At the r²SCAN+rVV10 level, In5AtBr4 in C2/m shows a distance to the next valence band of 0.77 eV.
At the r2SCAN level, Na2Pb3ZrS6 in #12 shows a distance to the next valence band of 0.71 eV.
According to r²SCAN+rVV10, PmPdSb in F-43m has a distance to the next valence band of 0.00 eV.
At the r2SCAN level, SrGa3Al9O19 in P63/mmc shows a distance to the next valence band of 0.00 eV.
According to r²SCAN+rVV10, Cs3KTl2Br6 in #12 has a distance to the next valence band of 0.01 eV.
According to r2SCAN, ScInSeS in #160 has a distance to the next valence band of 0.92 eV.
According to r2SCAN, Na5UO2(HSO4)(SO4)3·H2O in P-1 has a distance to the next valence band of 0.01 eV.
At the r²SCAN+rVV10 level, CsK2Cu3P2 in R-3m shows a distance to the next valence band of 0.00 eV.
According to r2SCAN, monoclinic alite (Ca3SiO5) in #8 has a distance to the next valence band of 0.00 eV.
According to r²SCAN+rVV10, Cs4Os2OCl10 in #61 has a distance to the next valence band of 0.00 eV.
At the r²SCAN+rVV10 level, S in #20 shows a distance to the next valence band of 0.83 eV.
At the r2SCAN level, Ca(AsF3)(AsF6)2 in #19 shows a distance to the next valence band of 0.00 eV.
According to r2SCAN, MgZr(PO4)2·4H2O in P-1 has a distance to the next valence band of 0.01 eV.
According to r2SCAN, K2Na3P3O10 in #15 has a distance to the next valence band of 0.00 eV.
At the r²SCAN+rVV10 level, C15H11NO2 in #4 shows a distance to the next valence band of 0.00 eV.
At the r2SCAN level, K3LiP2O7 in #20 shows a distance to the next valence band of 0.00 eV.
According to r²SCAN+rVV10, CsAlSe2 in #15 has a distance to the next valence band of 0.42 eV.
At the r2SCAN level, Au2B2Se3S in #5 shows a distance to the next valence band of 0.46 eV.
At the r²SCAN+rVV10 level, CdBeTe2 in #33 shows a distance to the next valence band of 0.00 eV.
At the r²SCAN+rVV10 level, Ba2Ti3Se8 in #12 shows a distance to the next valence band of 0.03 eV.
According to r²SCAN+rVV10, KCaP in P4/nmm has a distance to the next valence band of 0.00 eV.
According to r²SCAN+rVV10, Ca2AlO3Cl in #129 has a distance to the next valence band of 0.00 eV.
According to r2SCAN, CdAl2Se2S2 in #5 has a distance to the next valence band of 0.09 eV.
According to r2SCAN, LiLa2AgO2Se2 in #115 has a distance to the next valence band of 0.00 eV.
At the r²SCAN+rVV10 level, NaBaPS4 in #11 shows a distance to the next valence band of 0.09 eV.
At the r²SCAN+U level, HgNiF6 in #148 shows a distance to the next valence band of 0.00 eV.
At the r²SCAN+rVV10 level, C19H16N2 in #2 shows a distance to the next valence band of 0.08 eV.
At the r2SCAN level, LiAl5S8 in #216 shows a distance to the next valence band of 0.00 eV.
At the r²SCAN+rVV10 level, Sr3Ca3As4P2 in #189 shows a distance to the next valence band of 0.00 eV.
At the r²SCAN+rVV10 level, Fr2TlAs in #38 shows a distance to the next valence band of 0.46 eV.
According to r2SCAN, Mg6CdZnO8 in #123 has a distance to the next valence band of 1.12 eV.
At the r²SCAN+rVV10 level, Ba3SeS2 in #71 shows a distance to the next valence band of 0.00 eV.